First-principles data

orthorhombic Mn2SnBi (space group Pnma, No. 62) was studied in r2SCAN meta-GGA, where its self-consistent r2SCAN anisotropy field equals 12.3 T, its magnetic hardness parameter κ (self-consistent r2SCAN) equals 2.58, its (BH)max upper limit (r2SCAN, self-consistent) equals 171 kJ/m³ and its magnetisation μ_0M computed with the r²SCAN functional equals 0.93 T.
hexagonal Zr2Fe3Os (space group P6_3/mmc, No. 194) was studied in r2SCAN meta-GGA, where its self-consistent r2SCAN anisotropy field equals 4.3 T, its magnetic hardness parameter κ (self-consistent r2SCAN) equals 1.67, its (BH)max upper limit (r2SCAN, self-consistent) equals 119 kJ/m³ and its magnetisation μ_0M computed with the r²SCAN functional equals 0.77 T.